r2SCAN+rVV10 predicts that Hf0.5Zr0.5O2 (polar orthorhombic Pca2₁) doped with Sr on 6.25% of the cation sublattice and charge-balanced by vacancies on 3.12% of O sites ((001) film, +2% epitaxial strain, one Hf15Zr15Sr2O62 SQS supercell) has a mean Born charge of strontium of 2.62 e, a mean Born charge of hafnium of 5.19 e, a mean Born charge of zirconium of 5.25 e and a mean Born charge of oxygen of -2.61 e.